Computed values

[r²SCAN] KIO4 [I4_1/a, #88]: constant-volume specific heat (Cv, 298 K) = 0.510 J/(g K)
[r²SCAN] MgTeO4 [Cmmm, #65]: constant-volume specific heat (Cv, 298 K) = 0.492 J/(g K)
[r²SCAN] Ca3Ge(SO4)2(OH)6·3H2O [P63/mmc]: constant-volume specific heat (Cv, 298 K) = 0.905 J/(g K)
[r²SCAN+rVV10] MgBa2S3 [Pnma, #62]: constant-volume specific heat (Cv, 298 K) = 0.352 J/(g K)
[r²SCAN+U] NiLa2Ba2Te2O12 [R-3, #148]: constant-volume specific heat (Cv, 298 K) = 0.355 J/(g K)
[r²SCAN+rVV10] ordered CdTe0.75Se0.25 [R3m, #160]: constant-volume specific heat (Cv, 298 K) = 0.213 J/(g K)
[r²SCAN+U] VCaF6 [P-1, #2]: constant-volume specific heat (Cv, 298 K) = 0.809 J/(g K)
[r²SCAN] C40 CrSi2 [P6222]: constant-volume specific heat (Cv, 298 K) = 0.555 J/(g K)
[r²SCAN+rVV10] GaLaSe2 [Pm, #6]: constant-volume specific heat (Cv, 298 K) = 0.262 J/(g K)
[r²SCAN] RbZn2BO3Br2 [R32, #155]: constant-volume specific heat (Cv, 298 K) = 0.403 J/(g K)
[r²SCAN+rVV10] Na2SrMgBi2 [Pmc21]: constant-volume specific heat (Cv, 298 K) = 0.252 J/(g K)
[r²SCAN] SnMnAg2S4 [I-42m, #121]: constant-volume specific heat (Cv, 298 K) = 0.357 J/(g K)
[r²SCAN+rVV10] CsBiZnTe3 [Cmcm]: constant-volume specific heat (Cv, 298 K) = 0.186 J/(g K)
[r²SCAN+U] TiIn2MnO6 [R3, #146]: constant-volume specific heat (Cv, 298 K) = 0.458 J/(g K)
[r²SCAN] Sc2Ba2O5 [Ima2, #46]: constant-volume specific heat (Cv, 298 K) = 0.421 J/(g K)
[r²SCAN+U] Co3Mg2O8 [P-1, #2]: constant-volume specific heat (Cv, 298 K) = 0.635 J/(g K)
[r²SCAN] Ru2MgO6 [P-31m, #162]: constant-volume specific heat (Cv, 298 K) = 0.519 J/(g K)
[r²SCAN+rVV10] C2H6N4O [P21/c]: constant-volume specific heat (Cv, 298 K) = 1.34 J/(g K)
[r²SCAN] InScF6 [R-3, #148]: constant-volume specific heat (Cv, 298 K) = 0.615 J/(g K)
[r²SCAN] ζ-Nb2O5: constant-volume specific heat (Cv, 298 K) = 0.489 J/(g K)
[r²SCAN] Li8NbO6 [P-1]: constant-volume specific heat (Cv, 298 K) = 1.10 J/(g K)
[r²SCAN] Cu2ScAlO4 [P-3m1]: constant-volume specific heat (Cv, 298 K) = 0.571 J/(g K)
[r²SCAN+rVV10] TeS2 [C2]: constant-volume specific heat (Cv, 298 K) = 0.359 J/(g K)
[r²SCAN+rVV10] CsICl2 [R-3m, #166]: constant-volume specific heat (Cv, 298 K) = 0.293 J/(g K)
[r²SCAN+rVV10] MoCuTeO6 [P2_12_12, #18]: constant-volume specific heat (Cv, 298 K) = 0.446 J/(g K)
[r²SCAN] ilmenite-type BiNaO3: constant-volume specific heat (Cv, 298 K) = 0.361 J/(g K)
[r²SCAN] AgYBaS3 [Cmcm, #63]: constant-volume specific heat (Cv, 298 K) = 0.327 J/(g K)
[r²SCAN+U] Cr4FeMgO8 [Cm, #8]: constant-volume specific heat (Cv, 298 K) = 0.604 J/(g K)
[r²SCAN+rVV10] tetragonal Rb2TeBr6 [I4/m]: constant-volume specific heat (Cv, 298 K) = 0.283 J/(g K)
[r²SCAN+rVV10] AgInGa4Te8 [C2]: constant-volume specific heat (Cv, 298 K) = 0.221 J/(g K)
[r²SCAN] ordered Mg0.5Zn0.5O [P3m1, #156]: constant-volume specific heat (Cv, 298 K) = 0.624 J/(g K)
[r²SCAN+rVV10] SeO2 [P4_2/mbc, #135]: constant-volume specific heat (Cv, 298 K) = 0.507 J/(g K)